Task: estimate the CHGNet 0.3.0 (machine-learned potential) result for Ba3Fe2O5 (Immm, no. 71).
Answer: bulk modulus B 72 GPa

Q: What does HSE06 give for Nb3TiB2Sn2 (P3m1, no. 156) (on the lattice of Nb3TiC2Sn2)?
A: The computed E_g is 0.00 eV.

Q: What does PET-MAD-S 1.6 (machine-learned potential) give for Sc3GaAl3P7 (R3m, no. 160)?
A: The elastic tensor component C44 is 2.65 GPa and the ν_H is 0.406.

Q: What does PBEsol give for PbGaF5 (C2/c, no. 15) (remark: doubtful)?
A: The direction-averaged hole mass m_h (harmonic mean) is 2.062 m_e.